formula & system & functional & remark & result \\
\hline
reaction Cu(dmap)2* → Cu(CH3N(CH3)CH2CH(CH2)O)(dmap)* + H* on Al-terminated θ-CuAl2(001) precovered with 21.9 Cu per nm² & 1.83 nm² cell, dmap: 1-dimethylamino-2-propoxide & RPBE//rev-vdW-DF2 & the layer has a lower arrangement that the search missed; the surface itself rearranges; the layer is metastable & transition-state energy relative to the gas-phase reactant 0.14 eV \\
the reaction HCOOH* → HCO* + OH* on Mo(321) precovered with 1.2 C6H6 per nm² & 1.67 nm² cell & rev-vdW-DF2 & this method missed its lab check on clean surfaces' barriers; the clean surface's cell may differ in width & ΔE$_{TS}$ relative to the clean surface (gas-phase reference for both) -0.06 eV \\
baddeleyite-type HfO$_{2}$ & Sr substituting for Hf complexed with Zr substituting for Hf, charge -1, spin 1/2, about C1 symmetry, nucleus: Hf with 7 O at 2.03 to 2.28 Å, 3.89 Å from the atom with the most spin & DD-PBE0 on HSE06 geometries & the isotropic part lacks core polarization & isotropic hyperfine coupling constant of ¹⁷⁷Hf 7.69 MHz; axial part (A∥ − A$_{iso}$)/2 of the ¹⁷⁷Hf hyperfine tensor 3.40 MHz \\
argutite (GeO$_{2}$) & Si substituting for Ge complexed with a vacancy on the Ge sublattice, charge -2, spin 1, about C1 symmetry, nucleus: O with 2 Ge at 1.77 to 1.78 Å, 2.91 Å from the atom with the most spin & r2SCAN on HSE06 geometries & the sign means little, as η is near 1 & ¹⁷O quadrupole coupling constant -6.49 MHz \\